DFT results

rev-vdW-DF2 predicts that Mo4SeTe7 (Pm, no. 6) (+1.5% biaxial strain in the (001) plane) has a unit-cell edge length a of 6.159 Å, a lattice parameter b of 3.557 Å, a cell length c of 13.87 Å, a density of 7.408 g/cc, a mean NN distance of 2.695 Å and a shortest Mo–X distance (X in the first shell) of 2.566 Å.
PBE+D3(BJ) gives Sr2CuO2I2 (I4/mmm, no. 139) (-1.6% uniaxial strain along [110]) a mean atomic volume of 23 Å^3/atom.
rVV10 predicts that rock-salt lead selenide (Fm-3m, no. 225) (started as R3m) has a formation energy from the elements of -0.6 eV per atom. Experimentally, it has a formation enthalpy of -23.9 kcal/mol (298 K).
PET-OMAD-S (machine-learned potential) gives InGa6AlN8 (Cm, no. 8) (+3% uniaxial strain along [100]) an E(ε) − E(0) of 8.996 meV/atom and a σ (uniaxial, tension positive) of 8.183 GPa.